| Formula | Symmetry | Method | Bulk modulus [GPa] |
|---|---|---|---|
| CuCo3 | P4/mmm | EAM (force field) | 158 |